4H-carborundum, complex of a native carbon interstitial and a native carbon interstitial ($\mathrm{C_{i}}$–$\mathrm{C_{i}}$), spin magnetic moments of 1 and 0 μB in charge states +1 and 0, respectively
functional: hybrid DFT (HSE06)
remark: such values missed their lab check
emission width at 0 K (electron capture at charge +1): 0.50 eV

hafnon (hafnium(IV) silicate), complex of fluorine substituting for oxygen and a silicon-on-hafnium antisite ($\mathrm{F_{O}}$–$\mathrm{Si_{Hf}}$), charge +2, spin 1/2, about C1 symmetry, nucleus: O with 1 Si at 1.64 Å and 2 Hf at 2.15 to 2.23 Å, 2.55 Å from the atom with the most spin
functional: hybrid DFT (HSE06)
remark: the sign means little, as η is near 1
quadrupole coupling eQVzz/h of ¹⁷O: -2.08 MHz
field-gradient asymmetry η: 0.97

wurtzite AlN co-doped with Ca (8.33% of cation sites) and Zr (8.33% of cation sites), (0001) thin film, in-plane biaxial strain +1%, one Al$_{40}$Ca$_4$Zr$_4$N$_{48}$ quasirandom supercell, homogeneous ferroelectric switching along the path through the planar h-BN-like configuration
functional: DFT (LDA)
remark: the same calculation in r2SCAN+rVV10 missed its lab check; real films switch at far lower fields
intrinsic coercive field from the path's steepest slope (forward): 24.5 MV/cm
intrinsic coercive field from the path's steepest slope (backward): 23.6 MV/cm

reaction Ru(tmm)(CO)* → Ru(tmm)* + CO* on Al/Ru-terminated RuAl(110), tmm: trimethylenemethane
functional: RPBE//rev-vdW-DF2
remark: this method puts whole depositions too far uphill
reaction energy (each species adsorbed separately): -0.26 eV

(0001)-oriented β-Si$_3$N$_4$ with 6.0 NH$_2$ and 6.0 NH surface species per nm², band of the Si-N stretch of NH2 bonded to Si (one mode per cell) at the reacting site after the step N-H* + SiMe3Cl → N-SiMe2Cl* + CH4, slab model with a cell area of 1.5 nm²
functional: HSE06-D3(BJ)
remark: such values missed their lab check in r2SCAN+rVV10; the product may have lower forms
harmonic wavenumber: 863 cm-1

Ge(100)-(2×1), with one H on each dimer atom, etch step (*Ge)2(*GeH)Ge(OCH3) + HF(g) → (*Ge)2GeF(OCH3) + *GeH2 (HF breaking the Ge-Ge dimer bond), 1.28 nm² cell
functional: r²SCAN+rVV10
remark: this method missed its lab check on barriers
activation barrier (from the adsorbed state): 1.53 eV
transition-state energy (relative to the separated reactants): 0.92 eV
reverse barrier: 1.51 eV

gas-phase dissociation La(NH2)(OEt)2 → La(NH2)(OEt) + OEt
functional: PBE0-D3(BJ)//ωB97X-D3(BJ)
remark: not checked against measurements; a structure keeps a stray imaginary mode
bond dissociation energy at 0 K: 4.44 eV

freestanding (010)-oriented HfO$_2$ thin film 2 cation layers thick, cut from the ferroelectric orthorhombic Pca2_1 phase, polar axis ∥ c, double-sided H$_2$O adsorption at 2 per 26 Å² per face
functional: r²SCAN+rVV10
remark: not checked against measurements
surface stress along the cell's 5.04 Å edge (positive if tensile): -1.36 N/m

clean α-quartz SiO$_2$(0001), its surface capped by siloxane (Si-O-Si) bridges, band of the C-H stretch of CH3 bonded to N (one mode per cell) at the reacting site after the step SiMe3(NMe2) → SiMe3* + NMe2*, slab model with a cell area of 1.4 nm²
functional: DFT (PBEsol)
remark: such values missed their lab check in r2SCAN+rVV10; the product may have lower forms
harmonic wavenumber: 3087 cm-1

adsorbate-free β-Ga$_2$O$_3$(010), Si atom (in H5Si2; bonded to 3 H and Si) of reacted Si2H6 (split into H5Si2 (on O) and H (on Ga)), at a coverage of 0.73/nm²
functional: r²SCAN+rVV10
remark: the surface is metastable, as it has a lower form; other products may be lower
shortest bond length Si-H: 1.48 Å
longest bond length Si-H: 1.53 Å
bond length Si-Si: 2.34 Å
height above the adsorbate-free surface's top heavy atom: 2.4 Å

clean InSb(110) surface, neutral Ge atom on In's site, 1.80 nm² simulation cell
functional: HSE06-D3(BJ)//r²SCAN+rVV10
remark: r2SCAN+rVV10 missed its lab check
segregation energy from the sixth atomic layer to the top atomic layer (negative if favourable): -0.45 eV
segregation energy from the sixth atomic layer to the second atomic layer (negative if favourable): -0.17 eV
segregation energy from the sixth atomic layer to the third atomic layer (negative if favourable): -0.09 eV
segregation energy from the sixth atomic layer to the fourth atomic layer (negative if favourable): 0.00 eV

cubic indium monophosphide (space group F-43m, #216), complex of oxygen substituting for phosphorus and sulfur substituting for phosphorus ($\mathrm{O_{P}}$–$\mathrm{S_{P}}$), charge +1, spin 1/2, about Cs symmetry, nucleus: In with 1 O at 2.30 Å and 3 P at 2.57 to 2.59 Å, 3.74 Å from the atom with the most spin, mean of 2 alike
functional: hybrid DFT (HSE06)
remark: this charge is never the stable one; the isotropic part lacks core polarization
isotropic ¹¹⁵In hyperfine coupling a: 582 MHz
axial ¹¹⁵In hyperfine coupling b (A∥ = a + 2b): 23.5 MHz

hydroxylated m-ZrO$_2$(-111) at a bridging OH coverage of 4.5 nm⁻², surface O atom (bonded to 2 Zr, and to Zr of the adsorbate; 0.3 Å below the adsorbate-free surface's top heavy atom) beside the adsorbed product of the step O-H* + (O)2Zr(NMe2)2* → (O)3Zr(NMe2)* + HNMe2 (earlier: Zr(NMe2)4 binds at O-H and loses NMe2 as HNMe2, then the grafted group loses NMe2 as HNMe2 to another O-H), at a coverage of 0.75/nm²
functional: r²SCAN on r²SCAN+rVV10 geometries
remark: the product may have lower forms
Bader charge of O (ground state): -1.33 e
Bader charge of O (with the core hole, counting its charge): -0.81 e

a Ge vacancy near the interface of HfO2/SiO2 on Si0.5Ge0.5(001) strained to Si, 1.7 Å into the Si0.5Ge0.5 from interface 1, the upper (001) face of Si0.5Ge0.5 against SiO2, at a site bonded to 4 Si, Fermi level at the VBM of Si0.5Ge0.5, against Ge
functional: DFT (r2SCAN)
remark: one site in one model; the defect moves or rebonds away from this site; not converged with the cell's size; not checked against measurements
formation energy (charge +1): 3.50 eV

Ga_Al near the Al$_2$O$_3$/GaN(0001) interface, 1.1 Å into the amorphous Al2O3 from interface 2, the N face, (000-1), of GaN against Al2O3, at a site bonded to 1 N + 4 O, Fermi level at the VBM of GaN, against α-Ga and fcc Al
functional: hybrid DFT (HSE06)
remark: one site in one model; a hybrid's energy for a metal is a doubtful reference; not checked against measurements
formation energy (charge +1): 2.66 eV
formation energy (charge 0): 2.64 eV

amorphous In-Zn-O with In:Zn = 1:1, O atom (bonded to 2 In and 2 Zn; 2.88 Å from the defect) at interstitial H (charge -1; as H on metal; nearest metals In at 1.9 Å, Zn at 2.0 Å, In at 2.2 Å, In at 3.0 Å and In at 3.4 Å)
functional: HSE06 on r²SCAN geometries
remark: such values missed their lab check; a learned potential made the glass; usually not the lowest form at this charge; includes a lasting rearrangement of the glass; the sign means little, as η is near 1
quadrupole coupling C_Q of ¹⁷O: -3.29 MHz

P_Si–H near the interface of HfO$_2$/SiO$_2$ on Si$_{0.75}$Ge$_{0.25}$(001) biaxially strained to Si, 7.3 Å from interface 1 into the Si$_{0.75}$Ge$_{0.25}$, whose upper (001) face abuts SiO$_2$
functional: HISS
remark: one site in one model; the passivant doesn't stay bonded at the defect; its depth differs with its charge; the same calculation in HSE06 missed its lab check
transition level above valence band of Si0.75Ge0.25 (+2/0): 0.29 eV

amorphous 3:2:1 indium-gallium-zinc oxide, Ga atom (bonded to 5 O; 3.77 Å from the defect) at interstitial H (charge -1; as a hydroxyl; nearest metals In at 2.6 Å, Ga at 2.6 Å, In at 2.6 Å, In at 2.6 Å and Ga at 2.9 Å)
functional: HSE06 on r²SCAN geometries
remark: such values missed their lab check; a learned potential made the glass; it may ionize in a larger cell; metals trap two of the electrons, and in HSE06 such forms are almost never as stable as charge +1
quadrupole coupling C_Q of ⁷¹Ga: 8.8 MHz

tantalum heminitride (space group P-31m, #162), interstitial bromine ($\mathrm{Br_{i}}$), ground-state site, Br next to 6 Ta and 3 N, Ta/N displaced from lattice positions
functional: DFT (r2SCAN)
Bader charge of Br: -0.93 e
Bader volume of Br: 17.1 Å³

transition state for diffusion of F into the Al-terminated θ-CuAl2(001) surface, F loading 9.6 atoms/nm² (7 per cell), one atom—the most weakly bound—between its preferred sites ≤ 2.15 Å and 2.15–5 Å deep, rest of the layer on the surface
functional: rev-vdW-DF2
remark: the layer reconstructs the surface, and other reconstructions may be lower; a whole plane shifted sideways, so it may depend on the slab's size; the saddle leads to a state with a displaced host atom
largest displacement of a host atom (in the cell, from all its F atoms together): 2.62 Å
strain energy of the host lattice (in the cell, from all its F atoms together): 3.92 eV

tantalum diboride (space group P6/mmm, #191), V_B–O complex, O adjacent to 1 B
functional: DFT (r2SCAN)
remark: the real crystal is probably full of vacancies, unlike this ideal one
vibrational energy ħω of O in the fixed host (lowest of three modes): 49 meV
vibrational energy ħω of O in the fixed host (middle of three modes): 69 meV
vibrational energy ħω of O in the fixed host (highest of three modes): 89 meV

indium gallium zinc oxide (space group P2/m, #10), rhodium substituting for gallium ($\mathrm{Rh_{Ga}}$), Ga and Zn ordered in rows, charge 0, spin 1, about Cs symmetry, nucleus: O with 1 Ga at 1.87 Å, 2 Zn at 1.97 to 2.25 Å and 1 Rh at 2.05 Å, 2.05 Å from the atom with the most spin, mean of 2 alike
functional: DD-PBE0 on HSE06 geometries
isotropic ¹⁷O hyperfine coupling a: -28.4 MHz
axial ¹⁷O hyperfine coupling b (A∥ = a + 2b): -6.30 MHz
quadrupole coupling eQVzz/h of ¹⁷O: 5.37 MHz
net spin on the atom (in its Voronoi cell): 0.143 electrons

the aqueous equilibrium [Pb(C6H4O2)(H2O)2] + C6H4O2²⁻ ⇌ [Pb(C6H4O2)2]²⁻ + 2 H2O, ligand, in any protonation state: catecholate
functional: PBE0-D3(BJ)/SMD//B3LYP-D4 with 12 explicit outer waters
remark: the same calculation in ωB97M-V/SMD missed its lab check; the method's mean absolute error on like measurements is 3.3 log units
log10 of the binding constant at 25 °C: 6.5

rutile GeO2 (space group P42/mnm), Ga on Ge's site next to N on O's site, charge +4, C1 symmetry, local vibrational mode: the highest of 2 found about its light atoms, mainly a stretch of O-N
functional: DFT (r2SCAN)
share of the mode's kinetic energy (on the defect's N): 0.52
share of the mode's kinetic energy (on an O 1.26 Å from the defect's N): 0.37
share of the mode's kinetic energy (on an O 1.28 Å from the defect's N): 0.10
angle of the motion from the c axis (for the defect's N): 55 degrees

amorphous Ta$_{75}$Si$_{25}$ with one Ta atom replaced by Li, mean of the per-site values
functional: RPBE on r²SCAN geometries
remark: not checked against measurements; a learned potential made the glass
substitution energy (against bulk Li and bulk Ta): 0.84 eV

Rh in place of one Al atom 4.0 Å below the Al-terminated Al3Ta(110) surface
functional: r²SCAN+rVV10 on rescaled rev-vdW-DF2 geometries
remark: the same calculation in rev-vdW-DF2 missed its lab check on pure metals
substitution energy (Rh taken from solid Rh, Al returned to solid Al): 0.90 eV

bixbyite-structure In$_2$O$_3$(111) after fluorination, 10.1 F·nm⁻², etch step *InF4 + HCl(g) → *InF4-Cl + H (on 1 F) (HCl splitting its H-Cl bond), lateral cell size: 1.78 nm²
functional: rev-vdW-DF2//r²SCAN+rVV10
remark: not checked against measurements; a barrierless path may exist; other bonds change too; the product isn't quite the equation's; the surface has many forms, and lower ones may exist
reverse barrier: 0.34 eV

alpha-aluminum(III) oxide (space group R-3c, #167), complex of magnesium substituting for aluminum and a missing aluminum atom ($\mathrm{Mg_{Al}}$–$\mathrm{v_{Al}}$), most stable geometry for each charge state
functional: DD-r²SCAN
remark: the pair may not be bound; the supercell may bias an open shell's anisotropy; not checked against measurements
slope of the formation energy with tensile biaxial strain in the (001) plane (charge -3, Fermi level at the valence band top): -466 meV/%
slope of the formation energy with tensile strain under uniaxial stress along [100] (charge -3, Fermi level at the valence band top, minimum over orientations): -177 meV/%
slope of the formation energy with tensile strain under uniaxial stress along [100] (charge -3, Fermi level at the valence band top, maximum over orientations): -146 meV/%

pristine (100) face of MgO, ordered monolayer of the amine C12H27N (R-NH2 → RNH2*, R = dodecyl), packing density 3.79 molecules/nm², 1 per supercell
functional: rev-vdW-DF2
remark: this kind of calculation missed its lab check; such changes were mostly too negative
change in work function on coating (the step in the vacuum level, with no band bending): -1.32 eV

elemental ruthenium (space group P6$_3$/mmc, #194), Al_Ru-N_i pair, supercell of 96 sites, pair distance 1.99 Å, 2 shared host neighbours, N with 5 neighbouring Ru
functional: DFT (r2SCAN)
change in the relaxation volume on pairing: -1.1 Å³
largest displacement of a host atom: 0.13 Å
Bader charge of Al: 2.09 e
shortest Al-Ru distance: 2.57 Å
displacement of Al off the lattice site: 0.14 Å
Bader charge of N: -1.33 e

nickel monoaluminide (space group Pm-3m, #221), one-dimensional strain normal to (110), laterally clamped
functional: DFT (r2SCAN)
remark: past the first instability in r2SCAN
shortest Al-Al distance (among the unstrained crystal's neighbours, at the highest stress): 2.86 Å
longest Al-Al distance (among the unstrained crystal's neighbours, at the highest stress): 3.18 Å

amorphous In-Ga-O with In:Ga = 3:1, O atom (bonded to 2 In and 2 Ga; 3.88 Å from the defect) at two interstitial H from a split H2 (charge 0; as one H on metal and a hydroxyl; the metals nearest to either H are In at 1.9 Å, In at 2.4 Å, Ga at 2.4 Å, In at 2.5 Å and In at 2.9 Å)
functional: HSE06 on r²SCAN geometries
remark: such values missed their lab check; a learned potential made the glass
quadrupole coupling C_Q of ¹⁷O: 2.60 MHz